Calculated properties

Q: What does PBEsol give for the band of the antisymmetric Hf-O stretch of O bonded to three Hf (mixed with the skeletal bend at Hf bonded to six O; skeletal bend at Hf bonded to seven O; the higher in wavenumber of 2 such; one mode per cell) at the reacting site before the step O-H* + O-HfCl3* → (O)2HfCl2* + HCl (earlier: HfCl4 binds at O-H and loses Cl as HCl; one surface proton had also moved) on hydroxylated m-HfO2(001) with 7.6 bridging OH/nm² (1.1 nm² cell) (remark: not checked against measurements)?
A: The out-of-plane IR intensity per cell is 99 km/mol.

Task: estimate the RPBE//rev-vdW-DF2 result for the reaction Si3H8* → SiH3SiH2SiH2* + H* on Si-terminated PtSi(011) (axes b < a < c) precovered with 3.8 CH2CHCH2 per nm² (1.58 nm² cell) (remark: not checked against measurements).
Answer: ΔEr (each adsorbed species calculated separately) -0.40 eV

Q: What does PBEsol give for Mo solute substituting for Al at the 60° dislocation with Burgers vector 1/2⟨110⟩ in aluminum (Fm-3m) (Burgers vector 1/2⟨110⟩, line along ⟨110⟩, glide plane (111), one defect per 8.5 Å of line) (remark: the same calculation in r2SCAN missed its lab check; only the best place tried, as it's hardly bound or is repelled)?
A: The defect–dislocation binding energy, positive for attraction is -0.01 eV.

Task: estimate the r2SCAN result for the B-vacancy pair (B_Al–V_N) in aluminum nitride (net spin 1 μB at charge -2 and 0 μB at charge -3, in a metastable form at charge -2) (remark: it has rearranged away from the named sites; one charge is never the lowest (negative U); the same atoms are lower as another defect; such values missed their lab check).
Answer: relaxation energy in charge state -2, from the equilibrium geometry of charge state -3 0.90 eV, dimensionless Huang–Rhys coupling constant S for the defect relaxing in charge state -2 from its charge -3 geometry 20, effective phonon energy ħΩ in charge state -2, along the -2/-3 configuration coordinate 38 meV, relaxation energy in charge state -3, from the equilibrium geometry of charge state -2 0.94 eV, dimensionless Huang–Rhys coupling constant S for the defect relaxing in charge state -3 from its charge -2 geometry 19 and effective phonon energy ħΩ in charge state -3, along the -2/-3 configuration coordinate 43 meV

Q: What does RPBE ΔSCF on r2SCAN+rVV10 geometries give for a Cl atom (in Cl4Nb; bonded to Nb, and to Ir of the surface; Cl-Nb 2.52 Å, Cl-surface Ir 2.42 Å; one of 2 alike) of reacted NbCl5 (split into Cl4Nb (on Ir and O) and Cl (on Ir)) on p(2×2)-O/Ir(111) (0.25 ML, fcc hollow) (coverage 0.98 per nm²) (remark: its lab check passed, but had no case like this; other products may be lower)?
A: The Cl 2p3/2 binding energy (referenced to the Fermi level, calibrated to one measured line) is 198.16 eV.

Q: What does r2SCAN give for an additional S atom in a-TiN (in one cell, at the most stable site, with nearby atoms Ti 2.39, Ti 2.50, Ti 2.53, Ti 2.55, Ti 2.62, Ti 2.71 Å away) (remark: a most stable site has a host atom moved to another place, and a lower one may have been missed; a learned potential made the glass)?
A: The QTAIM charge on S is -1.32 e, the approximate V̄_S per atom is 8.3 Å3 and the displacement of the most displaced host atom (N) is 4.78 Å.

Task: estimate the HSE06 result for the Zr-Zr pair (Zr_Al–Zr_Al) in alpha-alumina (R-3c) (charge -1, spin 1/2, about Ci symmetry, nucleus: Al with 6 O at 1.85 to 2.00 Å, 3.55 Å from the atom with the most spin, mean of 2 alike) (remark: the isotropic part lacks core polarization).
Answer: smallest-magnitude principal value of the ²⁷Al hyperfine tensor 6.56 MHz, aluminum-27 A-tensor principal value ranked second by magnitude 6.57 MHz and largest-magnitude principal value of the ²⁷Al hyperfine tensor 8.15 MHz

Task: estimate the optB88-vdW//rev-vdW-DF2 result for the reaction Co(acac)3* → Co(CH3C(O)CHC(CH2)O)(acac)2* + H* on Si-terminated CoSi2(111) precovered with 16.1 Si per nm² (1.49 nm² cell, acac: acetylacetonate) (remark: the same calculation in rev-vdW-DF2 missed its lab check on clean surfaces' barriers; it binds differently on the clean surface).
Answer: difference in gas-referenced transition-state energy between the covered and clean surfaces (covered − clean) 0.13 eV

Task: estimate the r2SCAN result for sodium and aluminum co-doped ZnO, rocksalt phase, at 4.17% and 4.17% of the cation sites, respectively (stress-free, one quasi-random Zn44Na2Al2O48 cell) (remark: not checked against measurements).
Answer: a 4.266 Å

Task: estimate the PBEsol result for Rh randomly substituted for W in tungsten (Im-3m) (3.0 per 100 lattice sites).
Answer: typical nearest-neighbor distance d(Rh–Rh) 5.32 Å, typical nearest-neighbor distance from Rh to W 2.72 Å and typical nearest-neighbor distance d(W–W) 2.70 Å

Task: estimate the ωB97M-V/SMD//B3LYP-D4 result for the third transition structure along the aqueous pathway for NH3-facilitated Si–N scission by water in silicon nitride modeled as a Si(NH2)F2-NHSiH3 cluster (3 further explicit waters, etchant at 1 mol/L, associative path; at this point: Si-O forms).
Answer: Wiberg bond index (WBI) for the Si-N bond to the departing group 0.73, IAO atomic charge at the Si centre 1.89 e, IAO charge on the leaving N -1.21 e and Wiberg index of the developing Si···O bond 0.07

Task: estimate the ωB97M-V/SMD//B3LYP-D4 result for the reaction of the OH⁻ anion with Sn(OH)2F–OSn(OH)3 (model compound for SnO2) that cleaves the Sn–O linkage in water (3 further explicit waters, etchant at 1 mol/L, hydrolysis) (remark: this method missed its lab check; includes the metal's uptake of water; the metal may hold too few waters; forms with a further bridge, which can be much lower, were left out).
Answer: Gibbs energy change ΔG for forming the prereaction complex from the separated reactants at 25 °C -178.6 kJ/mol and Gibbs energy of the activated complex for tin–oxygen bond rupture minus that of the isolated reactants at 25 °C -131.1 kJ/mol